Task: estimate the r²SCAN result for Ba4SrInGa5 (space group P-6m2).
Answer: cell parameter a 6.009 Å and c lattice constant 10.87 Å

Q: What does PBEsol give for molybdenum replacing tantalum (Mo_Ta) in potassium tantalum oxide (KTaO₃) (space group Pm3̄m, No. 221) (1 out of 8)?
A: The energy of substitution is 3.5 eV.

Task: estimate the DD-PBE0 result for a neutral oxygen interstitial (Oᵢ) in Na₂ZnGeO₄ (space group Pc, No. 7) (32 atoms/cell).
Answer: theoretical width of the largest electronic gap close to EF 5.883 eV and theoretical energy separation between the highest filled and lowest empty states 5.883 eV

Q: What does HSE06 give for the (010) surface of Ba2SrAg (space group Pnma) (16.6 Å film) (remark: doubtful: it includes the strain energy of another functional's geometry)?
A: The surface energy γ is 0.4 J/m².

Q: What does LDA give for the Rb₂YScS₄ (112̄0) surface (space group P3̄m1, No. 164) (thickness t = 7.8 Å) (remark: doubtful: it includes the strain energy of another functional's geometry)?
A: The surface energy γ is 0.7 J/m².

Task: estimate the r2SCAN+SOC result for the (100) surface of SrCuGa2Al (space group I-4m2) (10.5 Å film).
Answer: surface energy γ 1.1 J/m²

Q: What does HSE06 give for the VIr₈ (100) surface (space group I4/mmm, No. 139) (thickness t = 8.1 Å) (remark: doubtful: it includes the strain energy of another functional's geometry)?
A: The surface energy γ is 3.3 J/m².

Task: estimate the PBEsol result for K₄HfTi₃S₈ (space group R3̄m, No. 166).
Answer: D(E) averaged from about 0.4 eV below to about 0.4 eV above EF 0.563 states/eV per atom and mixing energy relative to KHfS₂ and KTiS₂ in the R3̄m structure -5.064 meV per atom

Task: estimate the r²SCAN result for Ni₄Au₂Si₇ (space group C2/m, No. 12).
Answer: average volume per atom 14 Å³ per atom

Q: What does LDA give for gallium replacing magnesium (Ga_Mg) in MgZnSn₂As₄ (space group I4̄, No. 82) (1 out of 5)?
A: The theoretical energy separation between the highest filled and lowest empty states is 0.000 eV.

Q: What does r²SCAN give for a neutral Br vacancy in Sr2SbBr (space group R-3m) (28-atom cell) (remark: doubtful)?
A: The theoretical width of the largest electronic gap close to EF is 0.447 eV.

Q: What does optPBE-vdW give for Cd₄Hg₄S₅Te₃ (space group Pm, No. 6)?
A: The theoretical energy separation between the highest filled and lowest empty states is 0.000 eV.

Q: What does TASK give for Ba₂Au₄SiGeS₄Se₄ (space group P2, No. 3)?
A: The theoretical E_gap is 1.9 eV.

Q: What does Stillinger-Weber (force field) give for CdHg₄ZnS₆ (space group Cm, No. 8) (remark: without LO-TO splitting)?
A: The highest Γ-point phonon frequency is 411 cm-1.

Q: What does rVV10 give for a sheet of HfSn2S3Se3 (space group R3) (3 layers) (remark: doubtful)?
A: The electron affinity (EA) is 5.8 eV.

Task: estimate the r²SCAN result for a neutral Zn vacancy (site 3 of 3) in Zn6S2Se3Te (space group P-4m2) (24-atom cell).
Answer: average outward displacement of the defect's nearest neighbors 0.032 Å and largest displacement of a host atom 0.178 Å